EuGaSi (space group P63/mmc), on the lattice of EuGaGe / GGA-PBEsol / magnetization M: 2.32 μ_B/atom